compound; space group; system; functional; remark; ΔEf [eV]
H₂MnO₂; C2/m, #12; neutral Hᵢ defect, 30-atom cell, chemical potentials of the pure elements; DFT (LDA); doubtful: it includes the strain energy of another functional's geometry; 1.79
In₃P₂As; I4̄m2, #119; neutral V_In defect (next to 4 P), 30-atom cell, chemical potentials of the pure elements; SevenNet-0 (machine-learned potential); -; 2.55
Ba2ZnGe2O7; P-421m; neutral O vacancy (next to 1 Ge), 24-atom cell, from the pure elements; DFT-PBEsol; -; 3.40
germanium nitride (Ge₃N₄); I4̄3d, #220; neutral V_Ge defect, supercell of 28 atoms, under germanium-rich conditions; PBE+D3(BJ); doubtful: it includes the strain energy of another functional's geometry; 7.71
Ti₂SiGe; Pmmm, #47; neutral V_Ti defect (site 2 of 2), -1.2% biaxial strain in the (100) plane of the ordered structure, 32-atom supercell, referenced to the pure elements; PET-OMat-S (machine-learned potential); -; 1.67
PbCdTe₂; -; neutral V_Pb defect in a sheet, 36-atom cell, chemical potentials of the pure elements; SevenNet-l3i5 (machine-learned potential); -; -0.06
scheelite-type calcium selenate; -; neutral V_O defect, 24-atom cell, chemical potentials of the pure elements; DFT-PBEsol; -; 1.11
beta-potassium carbonate; -; neutral Cuᵢ defect, 36-atom cell, chemical potentials of the pure elements; DFT-PBEsol; -; 4.15
In₃GaP₃As; R3m, #160; neutral V_P defect (next to 4 In), 32-atom cell, chemical potentials of the pure elements; PET-OMat-S (machine-learned potential); -; 2.06
TiPt₃Si₄; Pm, #6; neutral V_Si defect (site 3 of 4), 32-atom cell, chemical potentials of the pure elements; DFT-r2SCAN; -; 1.79
In₃Ga₂P₃As₂; Cm, #8; neutral Ga_In defect (next to 3 As and 1 P), 30-atom cell, chemical potentials of the pure elements; PET-OMat-S (machine-learned potential); -; -0.41
InAlN2; P3m1; neutral Al vacancy, 36-atom cell, from the pure elements; DFT-PBEsol; -; 8.71